Computed values

Compound  Case  Method  Remark  Result
*NH3 + *F → *NH2 + *HF on W(110)  -  harmonic transition-state theory on optB88-vdW//rev-vdW-DF2  the same calculation in rev-vdW-DF2 missed its lab check on barriers; a lower minimum lies just before the saddle  log10 of the forward rate constant in s⁻¹ (200 °C, per site at unit coverages) 1.3; log10 of the forward rate constant in s⁻¹ (300 °C, per site at unit coverages) 3.2; log10 of the forward rate constant in s⁻¹ (400 °C, per site at unit coverages) 4.4
the reaction CHC(O)O* → CC(O)O* + H* on Ru(10-15)  -  harmonic transition-state theory on rev-vdW-DF2  this method missed its lab check on barriers  log10 of the forward rate constant in s⁻¹ (200 °C) 11.5; log10 of the forward rate constant in s⁻¹ (300 °C) 11.8; log10 of the forward rate constant in s⁻¹ (400 °C) 12.1; log10 of the backward rate constant in s⁻¹ (300 °C, per site at unit coverages) 5.2
step c-[CH2CH2CHCHCH](ad) → CpH(ad) + H(ad) on the (321) facet of Mo  -  harmonic transition-state theory on optB88-vdW//rev-vdW-DF2  the same calculation in rev-vdW-DF2 missed its lab check on barriers  log10 of the forward rate constant in s⁻¹ (200 °C) 9.5; log10 of the forward rate constant in s⁻¹ (300 °C) 10.1; log10 of the forward rate constant in s⁻¹ (400 °C) 10.4; log10 of the backward rate constant in s⁻¹ (300 °C, per site at unit coverages) 5.6
elementary step AlCl2* + * → AlCl* + Cl* on Cu(111)  -  harmonic transition-state theory on rev-vdW-DF2  this method missed its lab check on barriers  log10 of the forward rate constant in s⁻¹ (200 °C) 9.4; log10 of the forward rate constant in s⁻¹ (300 °C) 10.0; log10 of the forward rate constant in s⁻¹ (400 °C) 10.3; log10 of the backward rate constant in s⁻¹ (300 °C, per site at unit coverages) 11.9
reaction Ni(CH2CHCH2)(Cp)* → Ni(CH2CHCH2)* + (Cp)* on Ni/Si-terminated NiSi(111) precovered with 2.6 Si per nm²  periodic surface cell of 1.16 square nanometres  harmonic transition-state theory on RPBE//rev-vdW-DF2  DFT didn't follow the whole path; may be too fast, as any rise to the separated fragments isn't counted  log10 of the forward rate constant in s⁻¹ (200 °C) 3.3; log10 of the forward rate constant in s⁻¹ (300 °C) 5.0; log10 of the forward rate constant in s⁻¹ (400 °C) 6.3; log10 of the reaction probability per collision from the gas (300 °C) -10.0
elementary step CH2CCH2* + * → CH2CCH* + H* on Ir(111)  -  harmonic transition-state theory on RPBE//rev-vdW-DF2  -  log10 of the forward rate constant in s⁻¹ (200 °C) 8.9; log10 of the forward rate constant in s⁻¹ (300 °C) 9.6; log10 of the forward rate constant in s⁻¹ (400 °C) 10.1; log10 of the backward rate constant in s⁻¹ (300 °C, per site at unit coverages) 7.8; log10 of the reaction probability per collision from the gas (300 °C) 0.0
the reaction Mo((CH3)3CN)2(N(CH3)2)N* → Mo((CH3)3CN)2N* + N(CH3)2* on Mo/N-terminated β-Mo2N(001)  -  harmonic transition-state theory on rev-vdW-DF2  this method missed its lab check on barriers; the program warned about an electronic state  log10 of the forward rate constant in s⁻¹ (200 °C) 5.9; log10 of the forward rate constant in s⁻¹ (300 °C) 7.3; log10 of the forward rate constant in s⁻¹ (400 °C) 8.2; log10 of the backward rate constant in s⁻¹ (300 °C, per site at unit coverages) 10.0
reaction Al(N(CH3)2)(iPr-amd)* → Al(iPr-amd)* + N(CH3)2* on Al-terminated θ-CuAl2(001)  iPr-amd: N,N'-diisopropylacetamidinate  harmonic transition-state theory on RPBE//rev-vdW-DF2  -  log10 of the forward rate constant in s⁻¹ (200 °C) 1.5; log10 of the forward rate constant in s⁻¹ (300 °C) 3.3; log10 of the forward rate constant in s⁻¹ (400 °C) 4.6; log10 of the backward rate constant in s⁻¹ (300 °C, per site at unit coverages) 13.1
H transfer from adsorbed HCOOH to adsorbed acac, giving Hacac* + HCOO*, on Rh(111)  Hacac: acetylacetone (enol), acac: acetylacetonate  harmonic transition-state theory on r2SCAN+rVV10//rev-vdW-DF2  the same calculation in rev-vdW-DF2 missed its lab check on barriers; the slab's lower magnetic state isn't used  log10 of the forward rate constant in s⁻¹ (200 °C, per site at unit coverages) 12.7; log10 of the forward rate constant in s⁻¹ (300 °C, per site at unit coverages) 12.6; log10 of the forward rate constant in s⁻¹ (400 °C, per site at unit coverages) 12.5; log10 of the backward rate constant in s⁻¹ (300 °C, per site at unit coverages) 8.5
CH3CCH2* → CH2CCH2* + H* on the N-terminated ε-TaN(10-11) surface  -  harmonic transition-state theory on rev-vdW-DF2  this method missed its lab check on barriers  log10 of the forward rate constant in s⁻¹ (200 °C) 10.1; log10 of the forward rate constant in s⁻¹ (300 °C) 10.7; log10 of the forward rate constant in s⁻¹ (400 °C) 11.0; log10 of the backward rate constant in s⁻¹ (300 °C, per site at unit coverages) 2.9
reaction SiCl* → Cl* + Si* on Si-terminated C49-TiSi2(021) (axes a < c < b)  -  harmonic transition-state theory on rev-vdW-DF2  this method missed its lab check on barriers  log10 of the forward rate constant in s⁻¹ (200 °C) 5.0; log10 of the forward rate constant in s⁻¹ (300 °C) 6.3; log10 of the forward rate constant in s⁻¹ (400 °C) 7.2; log10 of the backward rate constant in s⁻¹ (300 °C, per site at unit coverages) 4.8
the reaction SiH3F* → SiH3* + F* on Si-terminated IrSi(011) (axes b < a < c)  -  harmonic transition-state theory on optB88-vdW//rev-vdW-DF2  the same calculation in rev-vdW-DF2 missed its lab check on barriers; it probably has a faster way to split  log10 of the forward rate constant in s⁻¹ (200 °C) 7.2; log10 of the forward rate constant in s⁻¹ (300 °C) 8.0; log10 of the forward rate constant in s⁻¹ (400 °C) 8.6; log10 of the backward rate constant in s⁻¹ (300 °C, per site at unit coverages) -3.6; log10 of the reaction probability per collision from the gas (300 °C) -4.5
the reaction AlH(CH3)2Br* → AlH(CH3)2* + Br* on Al/Sc-terminated Al3Sc(111)  -  harmonic transition-state theory on RPBE//rev-vdW-DF2  no saddle, as the path falls straight to the products  log10 of the forward rate constant in s⁻¹ (200 °C) 10.3; log10 of the forward rate constant in s⁻¹ (300 °C) 10.5; log10 of the forward rate constant in s⁻¹ (400 °C) 10.7; log10 of the backward rate constant in s⁻¹ (300 °C, per site at unit coverages) 9.4
elementary step Co(CH2CHCH2)(CO)2* → Co(CO)2* + CH2CHCH2* on CoSi(100) with mixed Co/Si termination  -  harmonic transition-state theory on r2SCAN+rVV10//rev-vdW-DF2  the same calculation in rev-vdW-DF2 missed its lab check on barriers; the slab's lower magnetic state isn't used  log10 of the forward rate constant in s⁻¹ (200 °C) 5.7; log10 of the forward rate constant in s⁻¹ (300 °C) 7.0; log10 of the forward rate constant in s⁻¹ (400 °C) 8.0; log10 of the backward rate constant in s⁻¹ (300 °C, per site at unit coverages) 4.0
bond scission in adsorbed C2H6 to give 2 CH3* on the Al/Ir-terminated surface of IrAl(110)  -  harmonic transition-state theory on optB88-vdW//rev-vdW-DF2  the same calculation in rev-vdW-DF2 missed its lab check on barriers  log10 of the forward rate constant in s⁻¹ (200 °C) -19.2; log10 of the forward rate constant in s⁻¹ (300 °C) -13.9; log10 of the forward rate constant in s⁻¹ (400 °C) -10.2; log10 of the backward rate constant in s⁻¹ (300 °C, per site at unit coverages) -10.8; log10 of the reaction probability per collision from the gas (300 °C) -25.5
reaction Mo(C6H6)* → Mo* + C6H6* on Si-terminated hexagonal MoSi2(10-11)  -  harmonic transition-state theory on r2SCAN+rVV10//rev-vdW-DF2  the same calculation in rev-vdW-DF2 missed its lab check on barriers; the saddle has no imaginary mode on a rigid slab; a much lower path may exist; DFT didn't follow the whole path  log10 of the forward rate constant in s⁻¹ (200 °C) -17.9; log10 of the forward rate constant in s⁻¹ (300 °C) -12.6; log10 of the forward rate constant in s⁻¹ (400 °C) -8.8; log10 of the backward rate constant in s⁻¹ (300 °C, per site at unit coverages) 5.7
the reaction Al(C2H5)Cl2* → Al(C2H5)Cl* + Cl* on Al-terminated Al3Ta(110)  -  harmonic transition-state theory on rev-vdW-DF2  this method missed its lab check on barriers  log10 of the forward rate constant in s⁻¹ (200 °C) 7.9; log10 of the forward rate constant in s⁻¹ (300 °C) 8.9; log10 of the forward rate constant in s⁻¹ (400 °C) 9.5; log10 of the backward rate constant in s⁻¹ (300 °C, per site at unit coverages) 12.2; log10 of the reaction probability per collision from the gas (300 °C) 0.0
scission of chemisorbed SiH3I into adsorbed SiH2I and adsorbed H on CsCl-type RuSi(110) with Ru/Si termination  -  harmonic transition-state theory on rev-vdW-DF2  this method missed its lab check on barriers; a pose with a barely broken bond is lower; it probably has a faster way to split  log10 of the forward rate constant in s⁻¹ (200 °C) 10.6; log10 of the forward rate constant in s⁻¹ (300 °C) 11.1; log10 of the forward rate constant in s⁻¹ (400 °C) 11.5
the reaction CHNH* → HCN* + H* on Si/Ti-terminated Ti5Si3(0001)  -  harmonic transition-state theory on RPBE//rev-vdW-DF2  its magnetic state may differ from rev-vdW-DF2's; the program warned about an electronic state  log10 of the forward rate constant in s⁻¹ (200 °C) 6.2; log10 of the forward rate constant in s⁻¹ (300 °C) 7.4; log10 of the forward rate constant in s⁻¹ (400 °C) 8.3; log10 of the backward rate constant in s⁻¹ (300 °C, per site at unit coverages) -7.5
surface step Ti(C2H5)Cl3* + H* → TiCl3* + C2H6* on γ-TiAl(110) terminated by Al  -  harmonic transition-state theory on r2SCAN+rVV10//rev-vdW-DF2  the same calculation in rev-vdW-DF2 missed its lab check on barriers; a much lower path may exist; the slab's lower magnetic state isn't used  log10 of the forward rate constant in s⁻¹ (200 °C, per site at unit coverages) -1.2; log10 of the forward rate constant in s⁻¹ (300 °C, per site at unit coverages) 1.4; log10 of the forward rate constant in s⁻¹ (400 °C, per site at unit coverages) 3.3
the reaction cyclo[C(CH2CH3)CH2CH2CHCH]* → EtCpH* + H* on Si-terminated CoSi2(111)  EtCpH: 1-ethylcyclopentadiene  harmonic transition-state theory on optB88-vdW//rev-vdW-DF2  the same calculation in rev-vdW-DF2 missed its lab check on barriers  log10 of the forward rate constant in s⁻¹ (200 °C) 4.4; log10 of the forward rate constant in s⁻¹ (300 °C) 5.9; log10 of the forward rate constant in s⁻¹ (400 °C) 6.9; log10 of the backward rate constant in s⁻¹ (300 °C, per site at unit coverages) 9.2
surface reaction H2O* + Cl* → HCl* + OH* on the Si-terminated Mo5Si3(110) surface  -  harmonic transition-state theory on r2SCAN+rVV10//rev-vdW-DF2  the same calculation in rev-vdW-DF2 missed its lab check on barriers  log10 of the forward rate constant in s⁻¹ (200 °C, per site at unit coverages) 4.3; log10 of the forward rate constant in s⁻¹ (300 °C, per site at unit coverages) 5.6; log10 of the forward rate constant in s⁻¹ (400 °C, per site at unit coverages) 6.5; log10 of the backward rate constant in s⁻¹ (300 °C, per site at unit coverages) 12.1
the reaction W((CH3)3CN)* → W(CH3C(CH2)(CH3)N)* + H* on Si-terminated tetragonal WSi2(112)  -  harmonic transition-state theory on rev-vdW-DF2  this method missed its lab check on barriers  log10 of the forward rate constant in s⁻¹ (200 °C) -5.9; log10 of the forward rate constant in s⁻¹ (300 °C) -2.8; log10 of the forward rate constant in s⁻¹ (400 °C) -0.6; log10 of the backward rate constant in s⁻¹ (300 °C, per site at unit coverages) -3.9
the reaction CHNH* → HCN* + H* on Hf/N-terminated HfN(100)  -  harmonic transition-state theory on rev-vdW-DF2  this method missed its lab check on barriers; the program warned about an electronic state  log10 of the forward rate constant in s⁻¹ (200 °C) -0.3; log10 of the forward rate constant in s⁻¹ (300 °C) 2.1; log10 of the forward rate constant in s⁻¹ (400 °C) 3.7; log10 of the backward rate constant in s⁻¹ (300 °C, per site at unit coverages) 1.2
surface dissociation step CH2CH* + * → C2H2* + H* on N/Ti-terminated TiN(100)  -  harmonic transition-state theory on rev-vdW-DF2  this method missed its lab check on barriers  log10 of the forward rate constant in s⁻¹ (200 °C) -4.1; log10 of the forward rate constant in s⁻¹ (300 °C) -1.4; log10 of the forward rate constant in s⁻¹ (400 °C) 0.5; log10 of the backward rate constant in s⁻¹ (300 °C, per site at unit coverages) 10.8